Calculated properties

We ran Stillinger-Weber (force field) on CdHg4ZnSe6 (space group Cm) and found that its K0 is 55 GPa.
We ran MACE-MPA-0 (machine-learned potential) on Y₂Sc₂AlInSb₆ (space group P2/m, no. 10) and found that its K0 is 55 GPa.
We ran DFT (PBEsol) on gallium antimonide (on the lattice of InSb) and found that its K0 is 17 GPa. Measurements on GaSb (6-coordinate) find a bulk modulus of 58.8 GPa (high-pressure phase).
When CsAlHf₂S₅O (space group Amm2, no. 38) is calculated with SevenNet-l3i5 (machine-learned potential), the K0 is 61 GPa.
When In₂TeSe (space group R3m, no. 160) is calculated with rev-vdW-DF2, the K0 is 24 GPa.
We ran r2SCAN meta-GGA on SrScGeH (space group P6̄m2, no. 187) and found that its K0 is 54 GPa.
We ran MACE-MPA-0 (machine-learned potential) on MgZnAl₄O₈ (magnesium zinc aluminum oxide) (space group F4̄3m, no. 216) and found that its K0 is 192 GPa.
We ran DFT-LDA on Cu3Au-type Ag₃Au and found that its K0 is 152 GPa.
When SnTe (space group R-3m) (on the lattice of GeTe) is calculated with DFT (PBEsol), the K0 is 93 GPa. Experiment gives unstrained SnTe (cubic, Fm-3m) a bulk modulus of 45.7 GPa (single crystal, 80 K, from single-crystal elastic constants).
When Rb2TaCl6 (space group Fm-3m) is calculated with DFT (PBEsol), the K0 is 14 GPa.
We ran MACE-MPA-0 (machine-learned potential) on KCu₃O₂ (potassium copper oxide) (space group R3̄m, no. 166) and found that its K0 is 37 GPa.
When AgScSSe (space group Cc, no. 9) is calculated with PET-OMat-S (machine-learned potential), the K0 is 51 GPa.